First-principles data

HSE06@PBE run on W3MoO12 in Cm, +2.4% uniaxial strain along [100], other dimensions held finished: computed smallest direct gap = 3.007 eV
PBE+D3(BJ) run on trigonal HfZrSn3S5Se5 in P3m1, trigonal finished: electron effective mass = 0.59 electron masses
RPBE run on hexagonal Nb3Co3Ge2Si in P-6, hexagonal (remark: doubtful) finished: magnetic moment = 0.09 μB per atom
GGA-PBE run on monoclinic Hf3Ge3N8 in C2, monoclinic finished: hole mass (harmonic mean over directions) = 0.903 m_e